{"compound": "NbW3Se2Te6", "space_group": "Pm", "method": "LDA", "remark": "doubtful: it includes the strain energy of another functional's geometry", "ΔH_f [eV atom⁻¹]": -0.31}
{"compound": "ZnCoS2", "space_group": "Cm", "method": "PBE", "density of states within about 0.4 eV of the Fermi energy [states/eV per atom]": 0.441, "largest single-site spin moment (m_max) [μB]": 2.066}
{"compound": "smithsonite (ZnCO3)", "space_group": "R-3c", "method": "HSE06@PBE", "computed lowest direct band-gap energy E_dir [eV]": 6.856}
{"compound": "Sr2H2ClBr", "space_group": "P4mm", "system": "under 12 GPa pressure", "method": "HSE06@PBE", "computed lowest direct band-gap energy E_dir [eV]": 4.179}